CsAcMo2O8 in P-3m1 by hybrid DFT (HSE06) → computed band-gap energy 5.95 eV